| Crystal | Symmetry | Functional | Total magnetic moment per atom [μ_B/atom] |
|---|---|---|---|
| CoFeSi₂ | Cm, No. 8 | r²SCAN | 0.00 |